DFT results

H incorporated interstitially just under the mixed Co–Si termination of CoSi₂(110), 1.2 H nm⁻², minimum-energy site for 2.15 Å ≤ depth ≤ 4.3 Å; RPBE on rescaled rev-vdW-DF2 geometries (remark: the same calculation in rev-vdW-DF2 missed its lab check on pure metals); E_abs(H) vs. ½ H₂(g) (exothermic if < 0) 0.90 eV; energy relative to the H adatom 1.01 eV
interstitial Cl in the subsurface of Si-terminated C54-TiSi₂(111), axes a < b < c, 1.5 Cl atoms/nm², most stable site 2.15 to 4.3 Å deep; rev-vdW-DF2 (remark: this method missed its lab check on pure metals; the clean surface is partly reconstructed; metastable, as a structure with a displaced host atom lies over 1 eV lower); Cl absorption energy relative to gas-phase HCl − ½ H₂ (negative = exothermic) 3.77 eV; energy relative to the Cl adatom 4.81 eV
subsurface interstitial H under the Ir(100) surface, 1.7 H atoms/nm², most stable site 2.15 to 4.3 Å deep; RPBE on rescaled rev-vdW-DF2 geometries (remark: the same calculation in rev-vdW-DF2 missed its lab check on pure metals; the real surface reconstructs, unlike this one); E_abs(H) vs. ½ H₂(g) (exothermic if < 0) 1.03 eV
carbon interstitial in the subsurface region of Nb(110), 1.6 C nm⁻², minimum-energy site for 2.15 Å ≤ depth ≤ 4.3 Å; rev-vdW-DF2 (remark: this method missed its lab check on pure metals); carbon absorption energy from CH₄ gas with release of 2 H₂ to the gas phase (positive = endothermic) 0.20 eV; energy relative to the C adatom -0.13 eV